r2SCAN run on interstitial O near the interface of amorphous Al2O3 on amorphous SiO2, 4.7 Å into the amorphous Al2O3 from interface 1, bonded to 2 Al + 1 O at charge +1, bonded to 3 Al at charge -2 (remark: one site in one model; one charge is only metastable; the glass itself may hold the carrier; includes a wider rearrangement of the stack; its depth differs with its charge; the same calculation in HSE06 missed its lab check) finished: transition level above valence band of amorphous Al2O3 (+1/0) = -0.64 eV